Calculated properties

Compound & Case & Theory & Remark & Electron energy at the peak of the ionization cross section [eV] \\
\hline
gaseous SnMe3Ph & name: trimethyl(phenyl)tin & binary-encounter-Bethe (BEB) theory on G0W0 levels//ωB97X-D3(BJ) & not checked against measurements & 68 \\
gaseous MgCp(NHMe) & name: (cyclopentadienyl)(methylamido)magnesium & binary-encounter-Bethe (BEB) theory on G0W0 levels//ωB97X-D3(BJ) & not checked against measurements & 69 \\
gaseous GeClBr3 & name: tribromochlorogermane & binary-encounter-Bethe (BEB) theory on G0W0 levels//ωB97X-D3(BJ) & not checked against measurements & 62 \\
gaseous Si(NH2)4 & name: tetraaminosilane & binary-encounter-Bethe (BEB) theory on G0W0 levels//ωB97X-D3(BJ) & not checked against measurements & 75 \\
gaseous GaCl(PH3) & name: chloro(phosphine)gallium & binary-encounter-Bethe (BEB) theory on G0W0 levels//ωB97X-D3(BJ) & not checked against measurements & 62 \\
gaseous SiMe2(NCO) & name: (isocyanato)dimethylsilicon & binary-encounter-Bethe (BEB) theory on G0W0 levels//ωB97X-D3(BJ) & not checked against measurements & 75 \\
gaseous BH(tBu)2 & name: bis(tert-butyl)borane & binary-encounter-Bethe (BEB) theory on Hartree-Fock orbitals with an ωB97M-V threshold & not checked against measurements & 74 \\
gaseous InMe2 & name: dimethylindium & binary-encounter-Bethe (BEB) theory on G0W0 levels//ωB97X-D3(BJ) & not checked against measurements & 69 \\
gaseous InBr3(py) & name: tribromo(pyridine)indium & binary-encounter-Bethe (BEB) theory on G0W0 levels//ωB97X-D3(BJ) & not checked against measurements & 68 \\
gaseous SiCl2Br & name: bromodichlorosilyl radical & binary-encounter-Bethe (BEB) theory on G0W0 levels//ωB97X-D3(BJ) & not checked against measurements & 64 \\
gaseous BH2(tBu) & name: (tert-butyl)borane & binary-encounter-Bethe (BEB) theory on G0W0 levels//ωB97X-D3(BJ) & not checked against measurements & 72 \\
gaseous ZnEt(OSiMe3) & name: ethyl(trimethylsiloxo)zinc & binary-encounter-Bethe (BEB) theory on G0W0 levels//ωB97X-D3(BJ) & not checked against measurements & 76 \\
gaseous Al(allyl) & name: (allyl)aluminium & binary-encounter-Bethe (BEB) theory on G0W0 levels//ωB97X-D3(BJ) & not checked against measurements & 60 \\
gaseous CdO & name: cadmium monoxide & binary-encounter-Bethe (BEB) theory on G0W0 levels//ωB97X-D3(BJ) & not checked against measurements; spin-contaminated & 88 \\
gaseous Zn(Me-amd) & name: (N,N'-dimethylacetamidinato)zinc & binary-encounter-Bethe (BEB) theory on G0W0 levels//ωB97X-D3(BJ) & not checked against measurements & 78 \\
gaseous SO & name: sulfur monoxide & binary-encounter-Bethe (BEB) theory on G0W0 levels//ωB97X-D3(BJ) & not checked against measurements & 80 \\